Crystal & Space group & Case & Method & Theoretical E$_{g}$ [eV] & lab value \\
\hline
ScPS & P4/nmm & - & DFT-r2SCAN & 0.0 & - \\
Al5AsSb4 & R3m & +2.25% shear strain between [0001] and [11-20] & TASK & 1.6 & - \\
Gd$_{2}$B & R-3m & - & HSE03 & 0.0 & - \\
Li$_{2}$BaCaSb$_{2}$ & P-3m1 & - & SCAN & 0.6 & - \\
Rb$_{2}$Sb$_{2}$STe$_{2}$Se & P1 & - & DFT-HSE06 & 1.9 & - \\
AgHg$_{2}$GaTe$_{4}$ & I-42m & +2.4% (001) biaxial strain & DFT-HSE06 & 0.5 & - \\
Ni$_{2}$Al & Cmc2$_{1}$ & under an applied pressure of 2.5 GPa & DFT-HSE06 & 0.0 & - \\
Rh$_{5}$Sb$_{3}$ & Cmmm & - & HISS & 0.0 & - \\
Co4Si & I4/m & -1.5% uniaxial strain along [001] & DFT-HSE06 & 0.0 & - \\
SrPtO$_{3}$ & Imma & - & mBJ & 0.7 & - \\
In$_{2}$GaAl$_{2}$N$_{5}$ & I-4m2 & - & TPSSh & 1.7 & - \\
molybdenum (Mo) & Im-3m & -0.8% (111) biaxial strain & DFT-HSE06 & 0.0 & unstrained Mo (Im-3m): band gap = 0 eV (a metal, no gap) \\
Ta$_{4}$Cu$_{3}$ & P6/mmm & - & OFR2 & 0.0 & - \\
Pb$_{2}$Hg$_{3}$Te$_{5}$ & I-4m2 & - & GW (G₀W₀@r2SCAN) & 0.8 & - \\
TiMo$_{2}$Ru & I4/mmm & - & DFT-HSE06 & 0.0 & - \\
AgSeO3 & P2_1/m & - & DFT-HSE06 & 2.0 & - \\